Simulation summary

Calculations on monoclinic Ca₂Pd₆Bi in C2/m, monoclinic with r2SCAN meta-GGA yield a L* of 79, a colour parameter a* of -1, a yellowness (b*) of 5 and a chroma C* of 5.
Calculations on monoclinic Ti₃O(PO₄)₃ in P2₁/m, monoclinic with HSE06 hybrid DFT yield a computed electronic band gap of 1.91 eV.